Calculated properties

When VB$_3$C (space group Pmn2$_1$, No. 31) (no spin) is calculated with r2SCAN, the mass density is 4.30 g/cm³, the atomization energy per atom is 6.27 eV/atom and the electronic density of states at the Fermi level N(E$_F$) is 0.099 per eV per atom.
We ran r2SCAN+U on Cs$_2$CrTiCl$_6$ (space group C2, No. 5) and found that its mass density is 3.32 g/cm³ and its formation energy ΔE$_{cp}$ relative to the most competing phases is 1 meV/atom.
When chalcopyrite AgAlSe2 (space group I-42d) is calculated with r2SCAN+D4, the ΔE for Se(s) release is 0.82 eV/atom.
We ran r2SCAN+rVV10 on NaNi$_2$AlO$_6$ (space group P2/m, No. 10) and found that its atomic volume is 11.0 A^3/atom.
When Hf$_9$Os$_3$PtSi (space group P6$_3$/mmc, No. 194) is calculated with r2SCAN, the magnetization M is 0.00 Bohr magnetons per atom.
We ran r2SCAN+U on V$_2$O$_5$ (space group Fdd2, No. 43) and found that its calculated energy band gap is 3.11 eV. Measurements on V2O5 (phase not stated) find an optical gap of 2.2 eV (undoped).
We ran r2SCAN on Y$_9$Co$_2$Zn$_8$ (space group Cmmm, No. 65) and found that its mass density is 5.77 g/cm³, its formation energy ΔE$_{cp}$ relative to the most competing phases is 34 meV/atom, its atomization energy per atom is 3.38 eV/atom and its electronic density of states at the Fermi level N(E$_F$) is 0.70 per eV per atom.
When GdCo$_2$Be$_2$ (space group I4/mmm, No. 139) is calculated with r2SCAN, the magnetization M is 1.06 Bohr magnetons per atom.